MgNiRhGe (F4̄3m) by r2SCAN → colour CIELAB (L*) 72, colour CIELAB (a*) -1, colour CIELAB (b*) 4, colour CIELAB (C*) 4